Task: estimate the r2SCAN meta-GGA result for MoIr2 (space group Immm).
Answer: width of the hyperbolic range of photon energy 0.00 eV, chroma C* 2, lightness L* 84, redness a* 2, yellowness b* -1 and least plasma energy over polarisations 4.94 eV